TiTa2Pt in Ama2 by PBEsol → electrical resistivity at 300 K 32.5 μΩ-cm
ZrAu2Zn in P4/mmm by PBEsol → electrical resistivity at 300 K 15.1 μΩ-cm